Computed values

When Ge₂BiSbTe₄Se [Cm] is calculated with PBEsol (remark: doubtful: it includes the strain energy of another functional's geometry), the Ge₂BiSbTe₅–Ge₂BiSbSe₅ mixing energy (Cm endmembers as reference) is 0.590 meV/atom.